## amorphous mixed oxide of indium, gallium and zinc in the atomic proportions 3:1:1, Zn atom (neighbours O at 1.89, 1.93 and 1.96 Å; nearest metal Ga at 3.12 Å), defect-free, quenched sample 8
r2SCAN meta-GGA results
remark: not checked against measurements; a learned potential made the glass
initial-state Zn 1s binding-energy shift (relative to its element's mean in the defect-free film): 0.82 eV

## amorphous gallium zinc oxide with an atomic Ga:Zn ratio of 1:1, Zn atom (bonded to 4 O; 3.50 Å from the defect) at an O vacancy holding two H (charge 0; as two H on metals; the missing O was bonded to 2 Ga and 1 Zn; nearest metals Ga at 1.8 Å, Ga at 1.9 Å, Zn at 2.4 Å, Zn at 2.6 Å and Ga at 3.4 Å)
r2SCAN meta-GGA results
remark: not checked against measurements; a learned potential made the glass; includes a lasting rearrangement of the glass; with the core hole its sign may differ
initial-state Zn 1s binding-energy shift (relative to its element's mean in the defect-free film): 0.45 eV
initial-state Zn 1s binding-energy shift (relative to the same atom without the defect): -0.01 eV

## amorphous gallium zinc oxide with an atomic Ga:Zn ratio of 1:5, Zn atom (bonded to 4 O; 3.67 Å from the defect) at an O vacancy holding two H (charge 0; as two H on metals; the missing O was bonded to 4 Zn; nearest metals Zn at 2.0 Å, Zn at 2.1 Å, Zn at 2.4 Å, Zn at 2.8 Å and Zn at 2.9 Å)
r2SCAN meta-GGA results
remark: not checked against measurements; a learned potential made the glass; includes a lasting rearrangement of the glass; with the core hole its sign may differ
initial-state Zn 1s binding-energy shift (relative to its element's mean in the defect-free film): -0.10 eV
initial-state Zn 1s binding-energy shift (relative to the same atom without the defect): -0.27 eV

## amorphous mixed oxide of indium, gallium and zinc in the atomic proportions 1:2:1, Zn atom (bonded to 4 O; 2.40 Å from the defect) at interstitial H (charge -1; as a hydroxyl; nearest metals Zn at 2.3 Å, Zn at 2.4 Å, Zn at 2.6 Å, Ga at 2.8 Å and Ga at 3.5 Å)
r2SCAN meta-GGA results
remark: not checked against measurements; a learned potential made the glass; metals trap two of the electrons, and in HSE06 such forms are almost never as stable as charge +1; includes a lasting rearrangement of the glass; without the cell's charged background, about 0.2 eV higher per unit of positive charge; with the core hole its sign may differ
initial-state Zn 1s binding-energy shift (relative to its element's mean in the defect-free film): -0.37 eV
initial-state Zn 1s binding-energy shift (relative to the same atom without the defect): 0.12 eV

## amorphous indium zinc oxide with an atomic In:Zn ratio of 2:1, Zn atom (with a share of the trapped electrons; neighbours O at 1.90, 2.07 and 2.13 Å; nearest metal In at 2.56 Å; 3.78 Å from the defect) at interstitial H (charge -1; as a hydroxyl; nearest metals Zn at 2.5 Å, Zn at 2.7 Å, In at 2.7 Å, In at 3.0 Å and In at 3.0 Å)
r2SCAN meta-GGA results
remark: not checked against measurements; a learned potential made the glass; the structure isn't a minimum in HSE06; it may ionize in a larger cell; metals trap two of the electrons, and in HSE06 such forms are almost never as stable as charge +1; includes a lasting rearrangement of the glass; without the cell's charged background, about 0.2 eV higher per unit of positive charge; with the core hole its sign may differ
initial-state Zn 1s binding-energy shift (relative to its element's mean in the defect-free film): 0.53 eV
initial-state Zn 1s binding-energy shift (relative to the same atom without the defect): 0.27 eV

## amorphous mixed oxide of indium, gallium and zinc in the atomic proportions 1:1:2, Zn atom (bonded to 4 O; 3.50 Å from the defect) at an O vacancy holding one H (charge +1; as H on metal; the missing O was bonded to 2 In and 2 Zn; nearest metals Zn at 1.7 Å, In at 2.2 Å, In at 2.5 Å, Zn at 2.7 Å and Ga at 3.2 Å)
r2SCAN meta-GGA results
remark: not checked against measurements; a learned potential made the glass; without the cell's charged background, about 0.2 eV higher per unit of positive charge; with the core hole its sign may differ
initial-state Zn 1s binding-energy shift (relative to its element's mean in the defect-free film): 0.06 eV
initial-state Zn 1s binding-energy shift (relative to the same atom without the defect): 0.13 eV

## amorphous mixed oxide of indium, gallium and zinc in the atomic proportions 1:3:6, Zn atom (bonded to 4 O; 3.84 Å from the defect) at interstitial H (charge -1; as H on metal; nearest metals Zn at 1.7 Å, Ga at 1.7 Å, Zn at 2.5 Å, Zn at 2.9 Å and Zn at 3.1 Å)
r2SCAN meta-GGA results
remark: not checked against measurements; a learned potential made the glass; usually not the lowest form at this charge; without the cell's charged background, about 0.2 eV higher per unit of positive charge; with the core hole its sign may differ
initial-state Zn 1s binding-energy shift (relative to its element's mean in the defect-free film): -0.70 eV
initial-state Zn 1s binding-energy shift (relative to the same atom without the defect): -0.02 eV

## amorphous mixed oxide of indium, gallium and zinc in the atomic proportions 3:2:1, Zn atom (bonded to 4 O; 3.05 Å from the defect) at an O vacancy (charge 0; the missing O was bonded to 2 In, 1 Ga and 1 Zn; nearest metals Ga at 1.5 Å, In at 2.1 Å, In at 2.6 Å, Zn at 2.9 Å and Zn at 3.0 Å)
r2SCAN meta-GGA results
remark: not checked against measurements; a learned potential made the glass; with the core hole its sign may differ
initial-state Zn 1s binding-energy shift (relative to its element's mean in the defect-free film): -0.10 eV
initial-state Zn 1s binding-energy shift (relative to the same atom without the defect): 0.04 eV

## amorphous mixed oxide of indium, gallium and zinc in the atomic proportions 5:1:6, Zn atom (bonded to 5 O; 2.40 Å from the defect) at an O vacancy (charge +2; the missing O was bonded to 2 In and 2 Zn; nearest metals Zn at 2.1 Å, In at 2.2 Å, In at 2.3 Å, Zn at 2.4 Å and Zn at 3.2 Å)
r2SCAN meta-GGA results
remark: not checked against measurements; a learned potential made the glass; without the cell's charged background, about 0.2 eV higher per unit of positive charge; with the core hole its sign may differ
initial-state Zn 1s binding-energy shift (relative to its element's mean in the defect-free film): 0.27 eV
initial-state Zn 1s binding-energy shift (relative to the same atom without the defect): 0.13 eV

## amorphous gallium zinc oxide with an atomic Ga:Zn ratio of 1:2, Zn atom (bonded to 4 O; 2.55 Å from the defect) at interstitial H (charge +1; as a hydroxyl; nearest metals Ga at 2.4 Å, Zn at 2.5 Å, Zn at 2.5 Å, Zn at 2.7 Å and Zn at 2.7 Å)
r2SCAN meta-GGA results
remark: not checked against measurements; a learned potential made the glass; includes a lasting rearrangement of the glass; without the cell's charged background, about 0.2 eV higher per unit of positive charge; with the core hole its sign may differ
initial-state Zn 1s binding-energy shift (relative to its element's mean in the defect-free film): 0.62 eV
initial-state Zn 1s binding-energy shift (relative to the same atom without the defect): -0.09 eV

## amorphous mixed oxide of indium, gallium and zinc in the atomic proportions 4:2:3, Zn atom (bonded to 4 O; 3.96 Å from the defect) at an O vacancy with one H 2.7 Å away (charge -1; as H on metal; the missing O was bonded to 1 In, 1 Ga and 1 Zn; the metals nearest to the vacant site are Zn at 1.8 Å, In at 1.8 Å, In at 2.8 Å, In at 2.9 Å and Ga at 3.1 Å)
r2SCAN meta-GGA results
remark: not checked against measurements; a learned potential made the glass; metals trap two of the electrons, and in HSE06 such forms are almost never as stable as charge +1; without the cell's charged background, about 0.2 eV higher per unit of positive charge; with the core hole its sign may differ
initial-state Zn 1s binding-energy shift (relative to its element's mean in the defect-free film): -0.07 eV
initial-state Zn 1s binding-energy shift (relative to the same atom without the defect): -0.03 eV

## amorphous InGaZnO4 of low density (5.53 g/cm³), Zn atom (bonded to 4 O; 3.49 Å from the defect) at interstitial H (charge +1; as a hydroxyl; nearest metals Zn at 2.4 Å, Ga at 2.7 Å, Zn at 2.8 Å, Ga at 2.8 Å and Zn at 2.9 Å)
r2SCAN meta-GGA results
remark: not checked against measurements; a learned potential made the glass; without the cell's charged background, about 0.2 eV higher per unit of positive charge; with the core hole its sign may differ
initial-state Zn 1s binding-energy shift (relative to its element's mean in the defect-free film): -0.15 eV
initial-state Zn 1s binding-energy shift (relative to the same atom without the defect): 0.06 eV